Calculated properties

[LAK] niobium boride (Nb2B3) (Cmcm, #63), r2SCAN structure, axes c < a < b: ballistic conductance per area (across the (001) plane) = 0.806 ×10¹⁵ S/m², ballistic conductance per area (across the (100) plane) = 0.718 ×10¹⁵ S/m², ballistic conductance per area (across the (010) plane) = 0.555 ×10¹⁵ S/m², ballistic conductance per area (across the (110) plane) = 0.715 ×10¹⁵ S/m², ballistic conductance per area (across the (101) plane) = 0.734 ×10¹⁵ S/m², ballistic conductance per area (across the (011) plane) = 0.803 ×10¹⁵ S/m²
[r2SCAN+rVV10 on rescaled r2SCAN geometries] tungsten carbide (WC) (P-6m2, #187), O bound to the C vacancy (remark: not checked against measurements): log10 of the vacancies per host atom needed to trap half of the O (100 °C) = -92.7, log10 of the vacancies per host atom needed to trap half of the O (400 °C) = -51.7, log10 of the vacancies per host atom needed to trap half of the O (800 °C) = -32.8
[HSE06 on r2SCAN+rVV10 geometries] Hf0.5Zr0.5O2:Si (Pca2₁, Si on 3.12% of cation sites), stress-free, one quasi-random Zr16Hf15SiO64 cell, uniform polarization reversal with the polar and spacer layers swapping roles (remark: another path to the same state is lower): calculated band gap (at the transition state) = 6.00 eV
[CCSD(T)-corrected RPA+rSE//r2SCAN+rVV10] HBr on am-SiO2 with a surface OH concentration of 4.1×10¹⁴ cm⁻², coverage 0.69 per nm², intact (remark: not checked against measurements; one small patch, and a learned potential made the glass; the surface is metastable, as it has a lower form): adsorption energy (negative if bound) = -0.34 eV
[DFT (LDA)] wurtzite GaN with In on 16.7% of the cation sites, (0001) film at -1% biaxial strain, one quasi-random Ga40In8N48 cell (remark: not checked against measurements): lattice constant a = 3.178 Å, lattice constant c = 5.254 Å
[transition-state theory on rev-vdW-DF2//r2SCAN+rVV10] amorphous Si3N4 with 4.3 NH2 and 4.3 NH per nm², reaction N-H* + HfCp(NMe2)3 → N-Hf(C5H5)(NMe2)2* + HNMe2 (HfCp(NMe2)3 = (cyclopentadienyl)tris(dimethylamido)hafnium) at a full inhibitor layer of benzenethiol (bound by PhSH + NH2* → C6H5S* + NH3; 3.4 per nm²), less one molecule per cell,, 1.16 nm² cell, gas at 10 Pa (remark: not checked against measurements; its edge-sharing tetrahedra may be unusually reactive; one patch of a glass that a learned potential made; the slab has a lower form; with estimated vibrations): Arrhenius activation energy of the reaction from the adsorbed state (250 °C) = 1.84 eV, log10 of the rate constant of the reaction from the adsorbed state in s⁻¹ (250 °C) = -7.8, log10 of the reverse rate constant in s⁻¹ (250 °C) = 12.4, log10 of the reaction probability per collision (250 °C) = -20.5
[HSE06 on r2SCAN geometries] amorphous In-Ga-Zn oxide (In:Ga:Zn = 4:1:1), O atom (bonded to 3 In and 1 Zn; 2.61 Å from the defect) at an O vacancy holding one H (charge -1; as H on metal; the missing O was bonded to 2 In, 1 Ga and 1 Zn; nearest metals Zn at 1.8 Å, In at 1.8 Å, Zn at 2.5 Å, In at 2.7 Å and In at 3.5 Å) (remark: such values missed their lab check; a learned potential made the glass; it may ionize in a larger cell; metals trap two of the electrons, and in HSE06 such forms are almost never as stable as charge +1): quadrupole coupling C_Q of ¹⁷O = 2.55 MHz
[DFT (LDA)] R-stacked bilayer MoSe2 sliding from the AbA BcB to the AbA CaC configuration, under a vertical pressure of 0.5 GPa, sites lettered from the bottom, anions in capitals (remark: not checked against measurements): 2D elastic constant C11 of one layer = 124.4 N/m, 2D elastic constant C12 of one layer = 26.0 N/m
[r2SCAN+rVV10] Si(001)-(2×1):H surface with SB steps of the rebonded type, bare only at the reaction site, reaction C2H2(g) → C2H2* (addition to dangling bonds; one C atom bonds to each site) at two neighbouring rebonded atoms at a step's foot (bare Si and bare Si), 4.73 nm² cell: zero-point correction to the activation barrier (from the adsorbed state) = -0.04 eV, zero-point correction to the transition-state energy (relative to the separated reactants) = 0.00 eV, zero-point correction to the reaction energy (from the separated reactants to the product) = 0.14 eV
[r2SCAN with HSE06 band edges + a hydrogenic model with r2SCAN's band mass] zinc-blende GeSi (F-43m), Sb on Ge's site, in the growth that favours it most, with chemical potentials relative to the elements of 0 eV for Sb and 0 eV for Ge (remark: not checked against measurements): formation energy with Fermi level at valence band top (charge 0) = 1.35 eV
[transition-state theory on rev-vdW-DF2//r2SCAN+rVV10] bare Mo(110) surface, reaction GaMe3 → C3H8Ga* + H* (by C-H scission; GaMe3 = trimethylgallium) at a full inhibitor layer of butanethiol (bound by BuSH → C4H9S* + ½ H2; 5.9 per nm²), less one molecule per cell,, 1.54 nm² cell, gas at 10 Pa (remark: not checked against measurements; assumes that the H is carried off; from a constrained structure, not a true saddle; other bonds change too; the top may be a constrained point on the way into the layer; with estimated vibrations): log10 of the net rate per site in s⁻¹, ignoring competing reactions (150 °C) = -9.8, log10 of the net rate per site in s⁻¹, ignoring competing reactions (250 °C) = -7.9, log10 of the net rate per site in s⁻¹, ignoring competing reactions (350 °C) = -6.6
[DFT-r2SCAN] low-density a-InGaZnO4 (ρ = 4.75 g/cm³), In atom (bonded to 5 O; to 6 O without the defect; 2.62 Å from the defect) at an O vacancy holding two H (charge +2; as one H on metal and a hydroxyl; the missing O was bonded to 2 In, 1 Ga and 1 Zn; nearest metals Zn at 2.0 Å, Ga at 2.1 Å, In at 2.6 Å, In at 2.7 Å and Ga at 3.3 Å) (remark: such values missed their lab check, which had only other elements; a learned potential made the glass; the sign means little, as η is near 1): quadrupole coupling C_Q of ¹¹⁵In = 213 MHz, field-gradient asymmetry η = 0.95
[rev-vdW-DF2 with HSE06 band edges] tetragonal PbTiO3, Al_Pb, with the pure elements as reservoirs (remark: not checked against measurements): formation energy with Fermi level in mid gap = -2.32 eV, most stable charge with Fermi level in mid gap = 1 e
[LDA on r2SCAN+rVV10 geometries] isolated slab with 5 metal-atom layers built from bulk P21/c HfO2 in the (111) orientation, with 1 × (O replaced by 2 F) on each face per 49 Å² cell (remark: not checked against measurements): surface energy (mean of both faces, relative to the crystal and free HF and H2O at 0 K) = 0.84 J/m2, energy relative to the bulk monoclinic (P21/c) phase and free HF and H2O at 0 K = 254.5 meV per cation, energy change from the bare film (per O replaced by 2 F, taking up HF and giving off H2O, negative if favorable) = -2.441 eV, magnitude of the difference between its faces' vacuum levels = 0.00 eV
[LAK on r2SCAN geometries] Ga2O3 in the amorphous phase, Ga atom (bonded to 5 O; 3.96 Å from the defect) at interstitial H (charge +1; as a hydroxyl; nearest metals Ga at 2.3 Å, Ga at 2.4 Å, Ga at 2.4 Å, Ga at 2.8 Å and Ga at 3.0 Å) (remark: such values missed their lab check; a learned potential made the glass; the sign means little, as η is near 1): quadrupole coupling C_Q of ⁷¹Ga = 9.5 MHz
[rev-vdW-DF2] adsorbed SiH3I on the silicon-terminated (210) surface of HfSi (indexed with b < c < a) (remark: some starts fell apart, so it may be short-lived): zero-point energy change on adsorption = -0.01 eV, net Bader charge on the adsorbate = -0.79 e, work function change on adsorption (one adsorbate per 1.07 nm²) = 0.22 eV, highest harmonic wavenumber of the adsorbate = 2159 cm-1
[RPBE ΔSCF on r2SCAN+rVV10 geometries] bare, unpassivated (100) TiN, surface Ti atom (bonded to 5 N, and to N of the adsorbate; 0.1 Å below the adsorbate-free surface's top heavy atom) beside intact adsorbed imidazole, coverage 0.86 per nm² (remark: its lab check passed, but had no case like this; the hole is probably overscreened in this small cell): core-level Ti 2p3/2 binding-energy shift (relative to the substrate's own line) = 0.12 eV
[PBE0-D3(BJ)//ωB97X-D3(BJ)] dissociative ionization of gaseous ReO3Br into ReO3 + Br⁺ + 2 e⁻ by electron impact (remark: not checked against measurements): thermochemical threshold energy at 0 K = 15.40 eV
[ωB97X-D3(BJ)] gaseous MoF4(OH), name: tetrafluoro(hydroxo)molybdenum: largest F-Mo-O angle = 114 degrees
[RPBE ΔSCF on r2SCAN+rVV10 geometries] uncovered, distorted (100) face of TaN in its cubic phase, N atom (in C6H15NSi; bonded to 2 C and Si, and to Ta of the surface) of reacted SiH3(NiPr2) (split into C6H16NSi (on N and Ta) and H (on Ta)), coverage 0.65 per nm² (remark: its lab check passed, but had no case like this; the thin slab distorts; the surface is metastable, as it has a lower form; the slab is probably too thin, so it may be 0.4 eV off; other products may be lower): core-level N 1s binding energy (from the Fermi level, calibrated to one measured line) = 399.10 eV, core-level N 1s binding-energy shift (relative to the substrate's own line) = 0.65 eV
[PBEsol (partly with r2SCAN force constants) + T-matrix and Boltzmann transport] C (Fd-3m), F on C's site, charge +1, no free-carrier scattering (remark: the same calculation in r2SCAN missed its lab check on dopants that give free carriers; from a small supercell, whose images affect the defect strongly): threshold defect concentration (lowering the lattice thermal conductivity at 300 K by 10%) = 2.2e+18 cm⁻³, threshold defect concentration (lowering the lattice thermal conductivity at 300 K by 50%) = 3e+19 cm⁻³
[r2SCAN + Landauer transport] Si substituting for Ru at the Σ3 (112)[1-10] symmetric tilt grain boundary in CsCl-type RuAl, 1.15 solute atoms per nm² (remark: this method missed its lab check on pure metals' clean boundaries; may not be converged): specific resistance added to the clean boundary's = 0.231 fΩ m², specific resistance = 0.886 fΩ m², mean electron reflection probability = 54.7 %, Landauer conductance per area = 0.6171 ×10¹⁵ S/m²
[rev-vdW-DF2 on r2SCAN+rVV10 geometries] phosphosilicate glass (PSG) with P:Si = 1:8 (Si32P4O74 model), reaction P-O + H2O → P-OH + H-O of one molecule with one P-O bond, at one 1.59 Å bond picked as typical, with the attacked P bonded to 4 O, and the leaving O to 2 P at an angle of 133° to the bond (remark: the same calculation in r2SCAN+rVV10 missed its lab check on reaction energies; the glass is a bond-switching model): reaction energy (from the free gas and the empty glass, negative if favourable) = -0.03 eV
[rev-vdW-DF2//r2SCAN+rVV10] otherwise hydrogen-covered GaN(0001) surface, reaction GaH(g) + NH2* → NH(GaH2)* (insertion in a surface bond) at a surface Ga atom, H on three top atoms in four, a neighbouring Ga bears H, 1.05 nm² cell (remark: not checked against measurements; the surface rearranged as it relaxed): activation barrier (from the adsorbed state) = 2.56 eV, transition-state energy (relative to the separated reactants) = -0.08 eV, reverse barrier = 1.64 eV